Computed values

- Na3BiO4 (space group No. 13), neutral sodium monovacancy (site 3 of 3), 32-atom cell: DFT (LDA) net magnetic moment of the simulation cell (spin only) 0.999 Bohr magnetons, largest single-site spin moment (m_max) 0.514 Bohr magnetons
- cadmium aluminum oxide (space group No. 63): SevenNet-0 (machine-learned potential) Debye temperature derived from elastic moduli 516.0 K
- Zr3Si3N8 (space group No. 6): DFT (LDA) (remark: doubtful) harmonic average of the effective mass of holes over crystal directions 1.726 m0
- HfSSe (space group P-3m1), sheet, 4 layers: PBE+D3(BJ) computed direct band gap 1.529 eV
- NbMoN2 (space group P-6m2), (11-20) surface, 7.3 Å film: DFT-PBEsol electron work function 4.13 eV
- V12CdHgGe2 (space group No. 202): PET-OMAD-S (machine-learned potential) B_0 169 GPa
- RhCo (space group No. 166): DFT-PBE volume per atom 12.8 Å3/atom
- willemite-II trisilicon tetranitride (space group No. 220), gallium on the silicon site, 1 in 12: WC net magnetic moment of the simulation cell (spin only) 1 Bohr magnetons, largest single-site spin moment (m_max) 0.037 Bohr magnetons
- MoReS2Te2 (space group Cm): PBE+D3(BJ) density of states N(E) averaged over approximately E_F ± 0.2 eV 0.415 states/eV per atom
- Ge3C (space group No. 156), bismuth on the germanium site (site 6 of 6), 1 in 24: PBE+D3(BJ) density of states N(E) averaged over approximately E_F ± 0.4 eV 0.236 states/eV per atom
- In3Ga2As5 (space group No. 119), (100)-oriented surface, 6.4 Å film: LAK ionisation energy 5.12 eV
- HfVSi4 (space group Amm2), (010) surface, 7.1 Å film: WC density of states N(E) averaged over approximately E_F ± 0.2 eV 0.421 states/eV per atom
- InGa2P3 (space group No. 156), neutral oxygen at an interstitial site, 24-atom cell, from the pure elements: DFT-PBEsol defect formation enthalpy ΔH_f -1.58 eV
- Mn3PdTe4 (space group No. 12): DFT-HSE06 largest single-site spin moment (m_max) 4.390 Bohr magnetons
- VCo4Ni3Si4 (space group No. 6), copper on the cobalt site (site 4 of 4), 12.5% Cu: DFT-PBEsol cell length a 4.933 Å, b-axis length 3.662 Å, c-axis lattice parameter 7.197 Å, average distance from the dopant site to its 13 nearest neighbors 2.555 Å, atomic volume change ΔΩ/Ω_0 1.034 %
- MoSeTe (space group No. 187), neutral molybdenum monovacancy (next to 6 Se), 24-atom cell: rev-vdW-DF2 (remark: doubtful: the moment doesn't fit the electron count, so bands are partly filled on this k-mesh) net magnetic moment of the simulation cell (spin only) 1.434 Bohr magnetons, largest single-site spin moment (m_max) 0.221 Bohr magnetons
- PtNiSi (space group No. 119), (100)-oriented surface, 5.8 Å film: DFT-PBEsol surface formation energy 1.70 J/m^2
- Na2CuP (space group No. 63), carbon on the phosphorus site, 1 in 8: DFT-PBEsol (remark: doubtful: the moment doesn't fit the electron count, so bands are partly filled on this k-mesh) net magnetic moment of the simulation cell (spin only) 0.889 Bohr magnetons, largest single-site spin moment (m_max) 0.170 Bohr magnetons
- YSc4InN6 (space group C2/m): DFT-PBEsol cell length a 5.585 Å, b-axis length 9.758 Å, c-axis lattice parameter 5.582 Å
- lithium tetrathiophosphate (space group No. 121), (100)-oriented surface, 8.3 Å film: DFT-r2SCAN (remark: doubtful: it includes the strain energy of another functional's geometry) surface formation energy 0.55 J/m^2
- wurtzite ZnS (space group P63mc), (10-10) surface, 13.1 Å film: HSE06@PBE computed direct band gap 3.481 eV [experiment: bulk ZnS (2H, P63mc): band gap 3.91 eV (2 K, gap at Gamma)]
- Hf3Se5S, freestanding sheet: DFT-PBEsol electron affinity (EA) 5.05 eV
- K2Li8TaNbO10 (space group No. 1): vdW-DF2 (remark: doubtful: it includes the strain energy of another functional's geometry) KLi4NbO5–KLi4TaO5 mixing energy (P-1 endmembers as reference) -0.058 meV per atom
- ZnSnO3 (space group C2/m), (001) surface, 5.9 Å film: DFT-PBEsol mean distance to the closest neighbouring atom 1.935 Å, geometric slab thickness excluding atomic radii 4.719 Å, minimum interatomic distance 1.880 Å
- ZrTiN2 (space group P2/m), O substituting for N (next to 2 Ti and 4 Zr), 1 in 16: SevenNet-l3i5 (machine-learned potential) substitutional energy -1.42 eV
- Fe3Si (space group Fm-3m), (110) surface, 9.9 Å film: DFT-PBE electron work function 4.72 eV
- rhombohedral BaTiO3 (space group R3m): DFT-PBEsol computed maximum bandgap in the neighbourhood of the Fermi energy 2.275 eV, computed energy gap between occupied and unoccupied states 2.275 eV [experiment: BaTiO3 (perovskite): band gap 3.2 eV (approximate, undoped)]
- gahnite (zinc aluminate): DFT (LDA) formation energy -3.17 eV per atom [experiment: formation enthalpy -2071.1 kJ/mol (cubic, 298 K)]
- alpha-TeO2 (space group P41212), neutral O vacancy, 24-atom cell: DFT-r2SCAN mean outward displacement of first-shell atoms from the defect site -0.118 Å, largest host-atom relaxation distance 0.246 Å
- Ni2GeSi (space group No. 26), (010)-oriented surface, 11.3 Å film: DFT-PBEsol electron work function 4.44 eV
- WCrO6 (space group No. 85), freestanding sheet, 1 layer: rev-vdW-DF2 electron affinity (EA) 8.58 eV
- ZB gallium monoarsenide, (110)-oriented surface, 22.4 Å film: DFT-PBEsol (remark: doubtful: it includes the strain energy of another functional's geometry) surface formation energy 0.68 J/m^2 [experiment: surface energy 0.76 J/m² ((110) face, fracture surface energy)]